Computed values

Within GLLB-SC, HgBe3S4 (P3m1) is found to have an electron band mass of 0.42 m₀.

Within SevenNet-0 (machine-learned potential), NbWO5 (Amm2) is found to have a V/N of 14 A^3/atom.